Computed values

compound & system & method & remark & E$_{ads}$ of the molecule (negative = bound) [eV] \\
\hline
a-SiO$_2$ (F coverage: 4.1 nm⁻²) & tricarbonyl(trimethylenemethane)ruthenium adsorbed, 1.45 nm² cell & optB88-vdW//r2SCAN+rVV10 & not checked against measurements; one patch of a glass that a learned potential made; the slab has a lower form & -0.91 \\
amorphous HfO$_2$ surface with an OH density of 6.7 nm⁻² & (cyclopentadienyl)tris(dimethylamido)hafnium adsorbed on a full inhibitor layer of butyltrihydroxysilane (bound by Si(nBu)(OH)3 + OH* → SiC4H11O3* + H2O; 4.2 per nm²), less one molecule per cell,, 1.19 nm² cell & HSE06-D3(BJ)//r2SCAN+rVV10 & not checked against measurements; includes a rearrangement of the surface; one patch of a glass that a learned potential made; the reference layer relaxed to a lower form & -0.91 \\
amorphous Si$_3$N$_4$ with surface densities of 4.3 NH$_2$ and 4.3 NH per nm² & H2 adsorbed on a full inhibitor layer of acetic acid (bound by AcOH + NH2* → C2H3O2* + NH3; 4.3 per nm²), 1.16 nm² cell & r2SCAN+rVV10 & this method missed its lab check on layers' densities and losses; one patch of a glass that a learned potential made; the slab has a lower form & -0.09 \\
pristine Ru(0001) & (diisopropylamino)silane adsorbed on a full inhibitor layer of aniline (bound by aniline → C6H6N* + ½ H2; 1.9 per nm²), 1.57 nm² cell & r2SCAN+rVV10 & not checked against measurements & -3.36 \\
bare Mo(110) & MoO2Cl2 adsorbed on a full inhibitor layer of methoxytrimethylsilane (bound by SiMe3(OMe) → SiC4H11O* + ½ H2; 2.6 per nm²), less one molecule per cell,, 1.54 nm² cell & optB88-vdW//r2SCAN+rVV10 & not checked against measurements & -5.11 \\
clean TiN(100) & tetrakis(dimethylamido)hafnium adsorbed on a full inhibitor layer of pyridine (bound by pyridine → C5H4N* + ½ H2; 4.5 per nm²), less one molecule per cell,, 1.78 nm² cell & rev-vdW-DF2//r2SCAN+rVV10 & not checked against measurements; its electronic state is in doubt & -0.59 \\
pristine W(110) & pentakis(dimethylamido)tantalum adsorbed on a full inhibitor layer of bis(dimethylamino)dimethylsilane (bound by SiMe2(NMe2)2 → SiC4H12N* + C2H6N*; 1.3 per nm²), less one molecule per cell,, 1.48 nm² cell & optB88-vdW//r2SCAN+rVV10 & not checked against measurements; its electronic state is in doubt & -1.34 \\
amorphous Al$_2$O$_3$ surface with an OH density of 7.2 nm⁻² & dicarbonyl(cyclopentadienyl)(ethyl)ruthenium adsorbed, 1.11 nm² cell & HSE06-D3(BJ)//r2SCAN+rVV10 & not checked against measurements; includes a surface proton's move; one patch of a glass that a learned potential made; the slab has a lower form & -1.04 \\
pristine Cu(111) & HfCl4 adsorbed on a full inhibitor layer of pyrrole (bound by pyrrole → C4H4N* + ½ H2; 4.0 per nm²), less one molecule per cell,, 1.48 nm² cell & optB88-vdW//r2SCAN+rVV10 & not checked against measurements; the inhibitors move aside, over an unknown barrier & -1.82 \\
Mo native oxide, modeled as a-MoO$_3$ with 4.1 OH/nm² & MoOCl4 adsorbed, 1.46 nm² cell & r2SCAN+rVV10 & not checked against measurements; one patch of a glass that a learned potential made & -0.95 \\
H-passivated Si(100)-2×1 with each dimer atom bonded to one H & tetrakis(dimethylamido)molybdenum adsorbed, 1.18 nm² cell & r2SCAN+rVV10 & not checked against measurements; an electron probably moves on adsorption & -0.73 \\